First-principles data

| Crystal | Space group | System | Functional | Result |
|---|---|---|---|---|
| Ti | P63/mmc | C migration by the interstitial mechanism, at the highest saddle for diffusion within the (001) plane, C next to 6 Ti | r2SCAN meta-GGA | closest C-Ti contact 2.02 Å; distance between the C atom and the closest Ti site of the perfect lattice 1.47 Å; site-to-site distance d for the C jump 1.45 Å |
| tetragonal dititanium nitride | P42/mnm | C interstitial (C_i), a further low-energy defect structure, host N dislodged to an off-lattice position by C taking its site, 6 Ti and 1 N around the C atom, which lies 0.13 Å from the closest ideal N site | r2SCAN meta-GGA | closest C-Ti contact 2.05 Å; closest C-N contact 2.59 Å |